CaGeO2(OH)2 [Cc, monoclinic] was studied in r2SCAN shifted to the HSE06 gap, where its static refractive index n(0) equals 1.69, its optical dielectric constant equals 2.86, its refractive index at 589 nm equals 1.71, its double refraction at long wavelengths equals 0.024, its Δn at 589 nm equals 0.025 and its Abbe value equals 58. Within r2SCAN+rVV10, HgSn3SbAs [P21/m, monoclinic] is found to have a theoretical energy band gap of 0.00 eV. MgIrIn [Pmmm] was studied in r2SCAN meta-GGA, where its real part of the dielectric function at 633 nm equals -1.5 and its imaginary dielectric function ε2(633 nm) equals 4.8. Within r2SCAN+U+rVV10 shifted to the HSE06 gap, MnV2Br6 [C2/m, monoclinic] is found to have a direct absorption edge (α = 1 μm⁻¹) of 3.88 eV, a theoretical absorption onset energy minus bandgap of 0.30 eV, a direct absorption edge (α = 10 μm⁻¹) of 5.50 eV, an absorption coefficient at 589 nm from direct transitions of 0.00 per μm and an ideal solar cell efficiency η (thickness L = 0.5 μm, direct absorption) of 0.2 %. MnRh3 [Pm-3m] was studied in r2SCAN meta-GGA, where its volume scaling exponent of the magnetic moment equals 0.79 and its K equals 218 GPa. Within HSE06 hybrid DFT, GeNb2O6 [R3, rhombohedral] is found to have a theoretical lowest direct bandgap of 3.10 eV and a theoretical band gap in the presence of spin-orbit coupling of 3.02 eV. Within r2SCAN meta-GGA, LaHfTaN3 [P21/m] is found to have a partial DOS of La 5d states at EF per eV and La atom of 0.20, a partial DOS of La 4f states at EF per eV and La atom of 0.086, a partial DOS of Hf 5d states at EF per eV and Hf atom of 0.30, a partial DOS of Ta 5d states at EF per eV and Ta atom of 0.69 and a partial DOS of N 2p states at EF per eV and N atom of 0.11. BaLaAg10 [Pmmm, orthorhombic] was studied in r2SCAN meta-GGA, where its imaginary part of the interband dielectric function at 0.5 eV equals 84, its imaginary part of the interband dielectric function at 0.75 eV equals 50, its imaginary part of the interband dielectric function at 1 eV equals 25, its imaginary part of the interband dielectric function at 1.25 eV equals 17, its imaginary part of the interband dielectric function at 1.5 eV equals 12 and its imaginary part of the interband dielectric function at 2 eV equals 9.3. LiBi2PaO6 [P21/c, monoclinic] was studied in r2SCAN meta-GGA, where its first-neighbor distance r(Li–O) equals 1.92 Å, its first-neighbor distance r(Bi–O) equals 2.09 Å and its first-neighbor distance r(Pa–O) equals 2.16 Å. Within r2SCAN meta-GGA, Au5SnGe [P4/mmm] is found to have a reflectance (λ = 450 nm) of 62 %, a reflectance (λ = 550 nm) of 66 %, a reflectance (λ = 633 nm) of 69 % and a reflectance (λ = 650 nm) of 70 %. Within r2SCAN meta-GGA, La10In3Sn3 [P-62m, hexagonal] is found to have a partial DOS of La 5d states at EF per eV and La atom of 0.57, a partial DOS of La 4f states at EF per eV and La atom of 0.063, a partial DOS of In 5s states at EF per eV and In atom of 0.008, a partial DOS of In 5p states at EF per eV and In atom of 0.97, a partial DOS of Sn 5s states at EF per eV and Sn atom of 0.012 and a partial DOS of Sn 5p states at EF per eV and Sn atom of 0.29. Y4GaI5 [C2/m, monoclinic] was studied in r2SCAN+rVV10, where its Fermi-level DOS including spin-orbit effects equals 0.46 per eV per atom.